Computed values

crystal  case  theory  remark  binding energy E_b of the oxygen 1s level with respect to the vacuum level on a scale anchored to one measured peak [eV]  O 1s relative binding energy (substrate line set to zero) [eV]
hydroxylated anatase TiO2(001), with 4.7 terminal OH per nm²  surface O atom (bonded to 3 Ti; 1.9 Å below the surface's top heavy atom; one of 9 alike)  PBEsol ΔSCF on r2SCAN+rVV10 geometries  the real surface's full reconstruction is left out  535.83  0.14